At the rev-vdW-DF2//r2SCAN+rVV10 level, the reaction Mo(CO)6 → MoC6O6(NH2)* (in which the surface's Si-N bond parts, with what it took from the surface in brackets) at a full inhibitor layer of pivalic acid (bound by tBuCOOH + NH2* → C5H9O2* + NH3; 3.4 per nm²), less one molecule per cell, on amorphous Si3N4 with 4.3 NH2 and 4.3 NH per nm² (1.16 nm² cell) (remark: not checked against measurements; its edge-sharing tetrahedra may be unusually reactive; one patch of a glass that a learned potential made; the slab has a lower form) shows an ETS − E(separated reactants) of 1.93 eV, a reaction barrier from the adsorbed state of 2.45 eV, a ΔETS, inhibited minus uninhibited surface, each at its best site of 0.89 eV and a reaction energy before product desorption, relative to the separated reactants of 0.80 eV.

At the optB88-vdW//rev-vdW-DF2 level, splitting of Ir(CH2CHCH2)(CH2CCH2)* into co-products Ir(CH2CHCH2)* and CH2CCH2* on the (211) face of iridium (remark: the same calculation in rev-vdW-DF2 missed its lab check) shows a forward barrier Ea,fwd, referenced to the adsorbed reactant of 0.72 eV.

At the PBEsol (partly with r2SCAN force constants) + T-matrix and Boltzmann transport level, Zr incorporated on the B sublattice in zinc-blende boron monophosphide (charge +1, Zr relaxed off the site, no free-carrier scattering, 1e20 defects/cm³) (remark: the same calculation in r2SCAN missed its lab check on dopants that give free carriers; from a small supercell, whose images affect the defect strongly) shows a reduction in lattice thermal conductivity at room temperature of 76 % and a thermal resistivity increment ΔW (300 K) of 6.3 m K/kW.

At the CCSD(T)//ωB97X-D3(BJ) level, gaseous GeCl(OMe) (name: chloro(methoxo)germanium) (remark: not checked against measurements) shows a vertical IP of 10.38 eV, an AIE of 9.73 eV, a vertical electron affinity of 0.43 eV, an adiabatic electron affinity Eea of 0.78 eV and a vertical electron detachment energy of the anion of 1.22 eV.

According to DD-r2SCAN, Si on Hf's site next to interstitial N in monoclinic HfO2 (P21/c) (in its lowest form at each charge) (remark: not checked against measurements) has a lowest principal elastic dipole moment at charge -1 and EF = Ev (positive sign: defect expands the lattice) of 1.5 eV, a second-largest principal value of the elastic dipole tensor Pij at q = -1 with the Fermi level at the valence band edge (positive sign for expansion) of 12.6 eV and a highest principal component of the elastic dipole tensor, P_max (charge state -1, Fermi level at the valence band maximum, positive for expansion of the host) of 22.9 eV.

At the harmonic transition-state theory on r2SCAN+rVV10//rev-vdW-DF2 level, Rh–CH2CHCH bond cleavage in adsorbed Rh(CH2CHCH), giving Rh* + CH2CHCH*, on Rh(211) (remark: the same calculation in rev-vdW-DF2 missed its lab check on barriers; the saddle has no imaginary mode on a rigid slab; the slab's lower magnetic state isn't used) shows a log10(kf/s⁻¹) at 200 °C of 8.3, a log10(kf/s⁻¹) at 300 °C of 9.0, a log10(kf/s⁻¹) at 400 °C of 9.5 and a log10 of the site-normalized backward rate constant in s⁻¹ at unit coverages, 300 °C of 10.4.

At the RPBE on r2SCAN+rVV10 geometries level, one Ga atom on a free-standing octahedral (1T) PtS2 monolayer missing one S atom from the upper face and a nearest S atom from the lower face (remark: not checked against measurements; the empty opening is metastable; a trap on the path costs more to leave; leaving the opening costs more) shows a ΔE‡ for passage through the sheet, relative to the landing site of 1.21 eV.

According to r2SCAN, the coincidence interface of tetragonal WSi2(110) with N-terminated TiN(111) (matched at 4:9 surface cells, rotated by 0.2°, TiN strained by 1.2% and 0.4%) (remark: this method missed its lab check; an idealized interface; a lower structure may exist) has a W_adh of 2.51 J/m2 and a work of separation for cleavage at the interface, each surface retaining its interfacial atoms of 3.21 J/m2.